First-principles data

compound, space group, case, method, remark, result, experiment
In₃Al₃NP₅, "P3m1, No. 156", -, HSE06, -, theoretical largest spacing between adjacent energy levels near the Fermi level 0.237 eV; theoretical occupied-unoccupied gap 0.237 eV, -
(100)-oriented LaRh₂Si₂ surface, "I4/mmm, No. 139", 6.1-Å-thick slab, r²SCAN, -, average distance from each atom to its closest neighbor 2.517 Å; film thickness (nucleus to nucleus) 4.319 Å; shortest interatomic distance d_min 2.326 Å, -
TiNiGe2, P4/nmm, "(100) surface, 7.4 Å film", HSE03, -, work function Φ 4.36 eV, -
MgTaRh2, P4/mmm, "(110) surface, 6.4 Å film", HSEsol+SOC, -, theoretical energy band gap 0.00 eV, -
MgTiO3, P-1, -, sX-LDA, -, theoretical energy band gap 5.26 eV, "MgTiO3 (geikielite, R-3): band gap = 3.7 eV"
(110)-oriented YMnAu₄ surface, "P4/mmm, No. 123", 5.0-Å-thick slab, r²SCAN, -, net magnetic moment μ 0.78 μ_B/atom, -
(100)-oriented CuZn₂Al surface, "I4/mmm, No. 139", 3.8-Å-thick slab, HSE06, doubtful, work function Φ 4.04 eV, -
Nb2V3Al, P63/mmc, "Ti substituting for Nb, 1 in 12", PBEsol, -, electronic density of states near the Fermi level (within about 0.4 eV) 1.083 states/eV per atom, -